Computed values

[DFT-r2SCAN] spinel CuCr₂Se₄: ρ_calc = 5.75 g/cc, energy relative to competing phases = -39 meV per atom, E_coh per atom = 3.71 eV atom⁻¹, total density of states (TDOS) at EF = 0.34 per eV per atom [measured: density 5.818 g/cm³ (spinel, ceramic, X-ray density)]
[DFT-r2SCAN] Ca₂Cu₂Si₃ [Cmcm]: formation energy from the elements = -0.43 eV atom⁻¹
[r²SCAN+U] PdCrF6 [P-1]: maximum magnetic moment on an individual atom = 2.29 Bohr magnetons, spontaneous magnetization = 0.00 T, magnetic energy difference ΔE = E_other − EFM (lowest-energy other order) = -31 meV per magnetic atom
[DFT-r2SCAN] Al₅P₃Se₃(100) surface [Pmm2]: surface energy σ = 0.79 J m⁻²
[r²SCAN+rVV10] VSbO₄ [Pbcn]: net spin moment = 0.00 μB per atom
[r²SCAN+U] PaVO₅ [C2/c]: computed minimum direct band gap = 3.24 eV
[DFT-r2SCAN] KNdCdTe₃(041) surface [Cmcm] (remark: perhaps lowered by a distortion): surface energy σ = 0.26 J m⁻²
[r²SCAN+rVV10] PtIrTe₃ [R3̄m]: ρ_calc = 10.78 g/cc, energy relative to competing phases = 50 meV per atom, E_coh per atom = 4.57 eV atom⁻¹, total density of states (TDOS) at EF = 0.53 per eV per atom
[Boltzmann equation in the hybrid HSE06] Al4As2O9 [Pbam], temperature: 300: direction-averaged lattice thermal conductivity κ_lat at 300 K from the HSE06 phonon BTE = 16.15 W/m·K, κL along the lowest-κ direction at 300 K (HSE06, BTE) = 12.27 W/m·K, HSE06 Boltzmann-transport lattice thermal conductivity anisotropy (highest/lowest direction) at 300 K = 1.68, mean ratio of phonon linewidth to phonon frequency at 300 K from the Boltzmann equation with HSE06 force constants = 0.84 %, relative coherence contribution to the lattice thermal conductivity at 300 K (BTE, HSE06) = 3.28 %
[r²SCAN with the gap of HSE06, with independent particles] AlSbO₃ [R3̄]: imaginary refractive index k of the film at 365 nm = 0.00, Re(ñ) of the film at 365 nm = 2.10
[DFT-r2SCAN] La₂FeAlO₆ [R3̄]: ρ_calc = 6.56 g/cc, energy relative to competing phases = 26 meV per atom, E_coh per atom = 6.49 eV atom⁻¹
[BSE on r²SCAN] RbSeO₂F [P2₁/m]: F K-edge linear dichroism = 5.99 Mb, Bethe-Salpeter exciton binding energy Eb of the first F 1s absorption peak = 3.9 eV
[DFT-r2SCAN] Hf3Nb2Ga3 [P63/mcm]: hyperbolic window width ΔE = 0.00 eV, C* = 5, L* value = 79.2, a* = -3, b* (yellowness/blueness) = 5, lowest principal plasma energy = 2.17 eV
[DFT-r2SCAN] Li₂HgSiTe₄ [I4̄2m]: BTE-calculated LTC along the a axis at 300 K using r2SCAN = 1.71 W/m·K, b-axis lattice thermal conductivity at 300 K from the Boltzmann transport equation with r2SCAN = 1.71 W/m·K, lattice contribution to the c-axis thermal conductivity at 300 K from Boltzmann transport theory at the r2SCAN level = 1.20 W/m·K, MFP below which phonons contribute 50% of κ_lat at 300 K (r²SCAN, BTE) = 36.6 nm, isotopically pure average lattice thermal conductivity at 300 K (r2SCAN, BTE) = 1.56 W/m·K, fractional four-phonon contribution to the inverse lifetime of heat-carrying phonons at 300 K from Boltzmann transport theory at the r2SCAN level = 21.9 %
[DFT-r2SCAN] Cr₃TiN₄ [Pm3̄m]: formation energy from the elements = -1.09 eV atom⁻¹
[DFT-r2SCAN] Pr₅Si₄ [P4₁2₁2] (remark: 4f moments left out): maximum magnetic moment on an individual atom = 0.25 Bohr magnetons, spontaneous magnetization = 0.09 T, abs(P(EF)) = 21 %